formula & symmetry & system & functional & remark & result \\
\hline
silicon ditelluride & I4/mcm, #140 & - & BEEF-vdW & - & density of states within about 0.2 eV of the Fermi level 0.334 states/eV per atom \\
UPt4Sn intermetallic & F-43m, #216 & - & DFT (PBEsol) & doubtful & density of states within about 0.2 eV of the Fermi level 1.601 states/eV per atom; largest spin moment on one atom 1.893 μB \\
rock-salt titanium carbide & Fm-3m, #225 & ε_[110] = +1%, uniaxial & optB88-vdW & - & density of states within about 0.2 eV of the Fermi level 0.148 states/eV per atom \\
CrFePt6 intermetallic & P4/mmm, #123 & biaxial ε∥ = +1.6%, (110) plane & r2SCAN meta-GGA & - & density of states within about 0.2 eV of the Fermi level 0.987 states/eV per atom; spin polarisation near the Fermi level 34.62 %; largest spin moment on one atom 3.553 μB; energy relative to the unstrained cell 6.266 meV/atom; mean in-plane stress, positive in tension 4.149 GPa \\
Ta6Bi2P (tantalum bismuth phosphide) & P-62m, #189 & - & DFT-LDA & - & density of states within about 0.2 eV of the Fermi level 0.563 states/eV per atom \\
TaRuCoAl intermetallic & Pmmm, #47 & - & DFT-LDA & - & density of states within about 0.2 eV of the Fermi level 0.806 states/eV per atom; mean Fermi velocity 2.897 10⁵ m/s; spin polarisation near the Fermi level 14.07 %; largest spin moment on one atom 0.259 μB \\
V3Te4Se2 & P3m1 & - & rVV10 & - & density of states within about 0.2 eV of the Fermi level 0.377 states/eV per atom; spin polarisation near the Fermi level 8.48 %; largest spin moment on one atom 1.127 μB \\
Rh7Sn3 intermetallic & C2/m, #12 & ε_[010] = +1.5%, uniaxial & r2SCAN meta-GGA & - & density of states within about 0.2 eV of the Fermi level 0.623 states/eV per atom; energy relative to the unstrained cell 1.757 meV/atom; uniaxial stress, positive in tension 2.417 GPa \\
Fe3CoN4 (iron cobalt nitride) & P-43m, #215 & biaxial ε∥ = +1.5%, (001) plane & AM05 & - & density of states within about 0.2 eV of the Fermi level 0.540 states/eV per atom \\
MnNiP (manganese nickel phosphide) & P4/nmm, #129 & - & BEEF-vdW & - & density of states within about 0.2 eV of the Fermi level 0.507 states/eV per atom; spin polarisation near the Fermi level -69.40 %; largest spin moment on one atom 2.183 μB; magnetocrystalline anisotropy (positive for an easy axis) -0.091 meV/atom; magnetocrystalline anisotropy per volume (positive for an easy axis) -1.329 MJ/m³; orbital moment of the most magnetic element 0.006 μB \\
LaIrGa5 intermetallic & P4/mmm, #123 & lattice fixed to that of LaCoGa5 & DFT-LDA & - & density of states within about 0.2 eV of the Fermi level 0.299 states/eV per atom \\
Au4AgGa intermetallic & Cmmm, #65 & - & DFT (PBEsol) & - & density of states within about 0.2 eV of the Fermi level 0.314 states/eV per atom; shear modulus (Hill average) 22.75 GPa; Young's modulus (Hill average) 64.92 GPa; Poisson's ratio (Hill average) 0.427; longitudinal speed of sound in a polycrystal 3.340 km/s; transverse speed of sound in a polycrystal 1.193 km/s \\